## amorphous SiO₂ with a surface OH concentration of 4.1 × 10¹⁴ cm⁻², etch step (*O)3Si(OH) + HF(g) + HF(g) → (*O)2SiF(OH) + *OH + HF(g) (HF breaking the Si-O back bond, with a second HF as the proton's relay), initial Si site coordination: 4 O at 1.60/1.63/1.64/1.64 Å, A_cell = 1.45 nm²
r²SCAN+rVV10 results
remark: not checked against measurements; one patch of a glass that a learned potential made; one site of one small amorphous model; the surface is metastable, as it has a lower form
E_ads of both molecules together before reaction (negative if bound): -1.07 eV
ΔE (separated reactants → separated products): -1.09 eV
reaction energy ΔE = E(separated products) − E(separated reactants), best site found: -1.68 eV
energy change from the separated reactants to the products as adsorbed, desorption not included: -1.35 eV